First-principles data

Calculations on Sc2MnAuC [P4/mmm] with DFT-PBEsol (remark: not the ground state) yield a formation energy from the elements of -0.6 eV/atom. With vdW-DF2, we obtain for C10H6Cl2AuI4N2 [P-1] (remark: doubtful: it includes the strain energy of another functional's geometry) a formation energy from the elements of -0.1 eV/atom. Calculations on Ni2Ag2In5Bi [P3m1] with BEEF-vdW (remark: doubtful: it includes the strain energy of another functional's geometry) yield a formation energy from the elements of 0.1 eV/atom. With LAK, we obtain for HfTa3Si2Ge2 [Pm] (remark: doubtful: it includes the strain energy of another functional's geometry) a formation energy from the elements of -0.3 eV/atom. Calculations on Sn2MnReO6 [Fm-3m] with DFT-PBEsol (remark: doubtful) yield a formation energy from the elements of -1.3 eV/atom. With WC, we obtain for β-HgS [F-43m] a formation energy from the elements of -0.2 eV/atom. When it is measured, the formation enthalpy is -53.6 kJ/mol (metacinnabar, 298 K). With BLYP, we obtain for Ag8Al3Ga3 [Pm] (Pm order with 29% unlike pairs) (remark: doubtful: it includes the strain energy of another functional's geometry) a formation energy from the elements of 0.1 eV/atom. Calculations on Zr8Ni [I4/mmm] with MACE-MPA-0 (machine-learned potential) yield a formation energy from the elements of 0.0 eV/atom.